formula; symmetry; case; functional; remark; result
LuCo₄Ni; P-6m2, #187; -; MACE-MPA-0 (machine-learned potential); without LO-TO splitting; highest optical phonon frequency at Γ 287 cm^-1
Ga₅AlP₄As₂; P3m1, #156; -0.8% uniaxial strain along [11-20]; WC; -; hole conductivity effective mass (directional harmonic mean) 0.166 m_e
Ge7Si; C2/m; -0.5% biaxial strain in the (001) plane; PET-OMAD-S (machine-learned potential); -; volume 22.2 A^3/atom
InGa₂AlAs₄; P-4m2, #115; -; DFT-PBEsol; without LO-TO splitting; highest optical phonon frequency at Γ 365 cm^-1